{"formula": "magnesium carbodiimide (MgCN2)", "sg": "R-3m", "xc": "r²SCAN", "ρ [g/cm³]": 2.46, "signed distance to the hull of all other phases (positive above) [meV/atom]": -317, "cohesive energy of the solid [eV per atom]": 5.48}